Calculated properties

- Li2F in P-3m1: DFT-r2SCAN (remark: doubtful) ρc (phonon-limited, 300 K) 133.9 uOhm cm, electron-phonon coupling parameter 0.183
- tetragonal rutile tin dioxide, at 1.5 GPa: PET-OMAD-S (machine-learned potential) min. optical phonon freq. at Γ (imag. as negative) 44.74 1/cm